Ti2Pt2GaSb in I-42d, V substituting for Ti, 1 in 8
functional: GGA-PBEsol
calculated ε(lowest unoccupied) − ε(highest occupied): 0.000 eV

orthorhombic Cd₂GeAs₄ in No. 62, Bi dopant on a Cd site (BiCd), substitution level 1/8
functional: SCAN+rVV10
calculated ε(lowest unoccupied) − ε(highest occupied): 0.000 eV

orthorhombic SnPb₄S₃Se₂ in No. 44, Bi dopant on a Pb site (BiPb) (site 4 of 4), substitution level 1/12
functional: GGA-PBEsol
calculated ε(lowest unoccupied) − ε(highest occupied): 0.000 eV

α-copper(II) orthovanadate, Be dopant on a Cu site (Be_Cu) (5-fold site), substitution level 1/6
functional: r²SCAN
remark: doubtful
calculated ε(lowest unoccupied) − ε(highest occupied): 0.724 eV

orthorhombic MnZn₂PN₄ in No. 42
functional: SOGGA
calculated ε(lowest unoccupied) − ε(highest occupied): 0.022 eV

monoclinic Zn₃Hg₂Se₅ in No. 8
functional: SG4
calculated ε(lowest unoccupied) − ε(highest occupied): 0.000 eV

Cd3Hg2Zn2S7 in R3m, P substituting for S (next to 3 Cd and 1 Hg), 3.57% P
functional: HSE
remark: doubtful: a missing or small moment may come from starting with too little spin, or none
calculated ε(lowest unoccupied) − ε(highest occupied): 0.000 eV
net μ_spin per cell: 0.000 Bohr magnetons
maximum site-projected spin moment: 0.000 Bohr magnetons

MgCr2Te4 in I41/amd, Ti substituting for Cr, 1 in 8
functional: r²SCAN
calculated ε(lowest unoccupied) − ε(highest occupied): 0.140 eV

tetragonal Al₂In₂PSb₃ in No. 115, neutral missing P atom (VP), calculated in a cell of 32 atoms
functional: r²SCAN
calculated ε(lowest unoccupied) − ε(highest occupied): 0.000 eV

tetragonal ZnVMg₆O₈ in No. 123
functional: HSEsol
calculated ε(lowest unoccupied) − ε(highest occupied): 1.558 eV
maximum site-projected spin moment: 2.372 Bohr magnetons

In4As3Sb in P1
functional: DFT-LDA
calculated ε(lowest unoccupied) − ε(highest occupied): 0.000 eV

HgIn4P4S in R3m, Sb substituting for S, 1 in 4
functional: HSE
calculated ε(lowest unoccupied) − ε(highest occupied): 0.000 eV

Sr4PbO5 in I4, Sb substituting for Pb, 1 in 4
functional: GGA-PBEsol
calculated ε(lowest unoccupied) − ε(highest occupied): 0.000 eV

monoclinic Al₂Ga₃In₃Sb₈ in No. 8, Ge dopant on a Ga site (GeGa) (site 1 of 3), substitution level 1/9
functional: SCAN+rVV10
calculated ε(lowest unoccupied) − ε(highest occupied): 0.000 eV

stannite ZnCu₂GeTe₄, Ta dopant on a Cu site (TaCu), substitution level 1/8
functional: HSE
calculated ε(lowest unoccupied) − ε(highest occupied): 0.000 eV

trigonal GaIn₃As₄ in No. 156, neutral Ga antisite on the In site (GaIn) (site 2 of 3), calculated in a cell of 32 atoms
functional: r2SCAN+SOC
calculated ε(lowest unoccupied) − ε(highest occupied): 0.000 eV

tetragonal TiZrGe₂Te₂ in No. 99, neutral missing Ge atom (VGe), calculated in a cell of 24 atoms
functional: vdW-DF3-opt2
calculated ε(lowest unoccupied) − ε(highest occupied): 0.000 eV

rhombohedral IrLaH₆ in No. 166, Ce dopant on a La site (CeLa), substitution level 1/4
functional: DSH
calculated ε(lowest unoccupied) − ε(highest occupied): 3.590 eV

rhombohedral TiTlCs₂Cl₆ in No. 148, neutral missing Cs atom (VCs), calculated in a cell of 30 atoms
functional: r2SCAN50
calculated ε(lowest unoccupied) − ε(highest occupied): 3.551 eV
net μ_spin per cell: 2 Bohr magnetons
maximum site-projected spin moment: 0.903 Bohr magnetons

magnesium metasilicate ilmenite, Fe dopant on a Si site (FeSi), substitution level 1/14
functional: DD-RSH-CAM
calculated ε(lowest unoccupied) − ε(highest occupied): 5.490 eV
net μ_spin per cell: 2 Bohr magnetons
maximum site-projected spin moment: 2.446 Bohr magnetons

As2SSe2 in R-3m, neutral As-on-S antisite, 35-atom cell
functional: HSE06+D3(BJ)
calculated ε(lowest unoccupied) − ε(highest occupied): 0.000 eV

monoclinic Cr₃KS₅ in No. 12, neutral missing S atom (VS) (site 4 of 5), calculated in a cell of 36 atoms
functional: HSE
remark: not the ground state
calculated ε(lowest unoccupied) − ε(highest occupied): 0.492 eV
net μ_spin per cell: 38 Bohr magnetons
maximum site-projected spin moment: 3.468 Bohr magnetons

triclinic silicon(IV) oxide in No. 1, Be dopant on a Si site (BeSi) (site 2 of 4), substitution level 1/8
functional: DD-RSH-CAM
calculated ε(lowest unoccupied) − ε(highest occupied): 6.148 eV
net μ_spin per cell: 2 Bohr magnetons
maximum site-projected spin moment: 0.750 Bohr magnetons

SbBrCl3 in P1, neutral Cl-on-Br antisite (site 1 of 2), 30-atom cell
functional: RS-DDH
calculated ε(lowest unoccupied) − ε(highest occupied): 3.406 eV